Computed values

Q: What does r²SCAN give for tetragonal La2YSnO (space group P4/mmm, No. 123)?
A: The states at the Fermi level per eV per atom of its element (La 5d) is 0.91, the states at the Fermi level per eV per atom of its element (La 4f) is 0.18, the states at the Fermi level per eV per atom of its element (Y 4d) is 0.90, the states at the Fermi level per eV per atom of its element (Sn 5s) is 0.029, the states at the Fermi level per eV per atom of its element (Sn 5p) is 0.35 and the states at the Fermi level per eV per atom of its element (O 2p) is 0.052.

Q: What does r2SCAN+rVV10 give for monoclinic RbMgInAs2 (space group C2/m, No. 12)?
A: The energy above hull is 12 meV/atom, the cohesive energy is 2.92 eV/atom and the density is 4.08 g/cm³.

Task: estimate the r²SCAN result for TiPt3Cu2 (space group Cmmm).
Answer: elastic constant (C44) 113 GPa, elastic constant (C55) 109 GPa and elastic constant (C66) 115 GPa

Task: estimate the r²SCAN result for orthorhombic HfNiZn2 (space group Cmcm, No. 63).
Answer: wavelength (dip in reflectance) 460 nm and reflectance (dip in reflectance) 42 %